Simulation summary

RbCa(NH2)3 in C2/c by r²SCAN -> DOS effective mass md* of the conduction band 0.47 m0, conduction-band effective DOS at 300 K 8.2e+18 cm^-3, energy separation to the next conduction band 2.30 eV, hole effective mass mh* 2.3 m0, hole DOS mass mdh 3.2 m0, NV (300 K) 1.5e+20 cm^-3